DFT results

Within PBEsol, the (11-20) surface of Na2TaVSe4 (P-6m2) (3.5 Å film) is found to have a magnetic moment per atom of 0.25 μB/atom. The (100) surface plane of BaMnP (P4/nmm) (5.7 Å slab) was studied in HSE03, where its magnetic moment per atom equals 1.09 μB/atom. The (100) surface plane of Ni2SnU2 (P4/mbm) (13.3 Å slab) was studied in LDA, where its magnetic moment per atom equals 0.33 μB/atom. Co6CuAg2Al6 (Fmmm) was studied in PBEsol, where its magnetic moment per atom equals 0.46 μB/atom. Within GAM, the (110) surface plane of CoPt8 (I4/mmm) (11.7 Å slab) is found to have a magnetic moment per atom of 0.60 μB/atom. The (100) surface of FeGe2 (I4/mcm) (11.6 Å film) was studied in PBEsol, where its magnetic moment per atom equals 0.34 μB/atom. The (100) surface plane of CuNiO2 (C2/m) (9.7 Å slab) was studied in r²SCAN (remark: doubtful), where its magnetic moment per atom equals 0.25 μB/atom. A (010) film of Fe2CoPt3 (about 11 Å thick ({110} on the underlying tetragonal axes), with Ru for the outermost Fe) was studied in HSE06, where its magnetic moment per atom equals 1.55 μB/atom. The (010) surface of Mn3ReO6 (P21/c) (5.2 Å film) was studied in PBEsol (remark: not the ground state), where its magnetic moment per atom equals 1.38 μB/atom. The (010) surface plane of CoPtW (Imm2) (9.2 Å slab) was studied in LDA, where its magnetic moment per atom equals 0.19 μB/atom. The (110) surface of HfMoO4 (I41/amd) (5.3 Å film) was studied in HISS, where its magnetic moment per atom equals 0.33 μB/atom. The (010) surface plane of double perovskite CoLa2O6Pt (8.7 Å slab) was studied in optB88-vdW, where its magnetic moment per atom equals 0.36 μB/atom. K2RuOsO2Cl8 (P-1) was studied in OFR2, where its magnetic moment per atom equals 0.14 μB/atom. Within WC, Ti2VIr (Fm-3m) is found to have a magnetic moment per atom of 0.36 μB/atom. Co2Ta (Cmcm) was studied in PBEsol, where its magnetic moment per atom equals 0.00 μB/atom. The (11-20) surface plane of CaO3Ru (R-3c) (5.5 Å slab) was studied in HSE06 (remark: doubtful: the run may have ended in a false, metastable or unconverged electronic or spin state), where its magnetic moment per atom equals 0.00 μB/atom. HfTi2CrC4 (C2/m) was studied in LDA, where its magnetic moment per atom equals 0.15 μB/atom. The (100) surface plane of Cu2MgMnS4 (I-42m) (8.0 Å slab) was studied in HSE06, where its magnetic moment per atom equals 0.38 μB/atom. A (0001)-oriented film of Co2Se3 (approximately 10 Å thick, with Fe on the outermost Co sites) was studied in rVV10, where its magnetic moment per atom equals 0.11 μB/atom. The (110) surface of Heusler TiCo2Sn (Fm-3m) (6.4 Å film) was studied in LDA, where its magnetic moment per atom equals 0.00 μB/atom. The (11-20) surface plane of CoLa2O6Rh (R-3) (5.6 Å slab) was studied in PBEsol, where its magnetic moment per atom equals 0.19 μB/atom. Within PBEsol, the (010) surface of Co2Pt2Cu (Imm2) (5.4 Å film) is found to have a magnetic moment per atom of 0.88 μB/atom. A (010) film of Fe2P2O7 (about 12 Å thick) was studied in WC, where its magnetic moment per atom equals 0.73 μB/atom. The (0001) surface of CmCl3 (P63/m) (10.3 Å film) was studied in PBEsol+U, where its magnetic moment per atom equals 1.75 μB/atom. The (100) surface plane of OSU (P4/nmm) (3.7 Å slab) was studied in r2SCAN+SOC, where its magnetic moment per atom equals 0.63 μB/atom. The (110) surface plane of SnVW (I4/mmm) (4.5 Å slab) was studied in HISS, where its magnetic moment per atom equals 0.76 μB/atom. Within HSE06, CrMn3Te8 (R-3m) is found to have a magnetic moment per atom of 0.98 μB/atom. Within HSEsol, Ca3Fe2O9Ru (P-3m1) is found to have a magnetic moment per atom of 0.80 μB/atom. CoFe4Mn2NiPd4 (Pmm2) was studied in PBEsol, where its magnetic moment per atom equals 1.84 μB/atom. Pd2TaV (P4mm) was studied in PBEsol, where its magnetic moment per atom equals 0.03 μB/atom. Within r2SCAN+rVV10, the (110) surface plane of Bi2Br2MgMnS4 (C2/m) (11.1 Å slab) (remark: not the ground state) is found to have a magnetic moment per atom of 0.50 μB/atom. Within PBEsol, a (110)-oriented film of O4TiV (~14 Å thick ({112} of the parent tetragonal lattice), outermost O replaced by Se) is found to have a magnetic moment per atom of 0.15 μB/atom.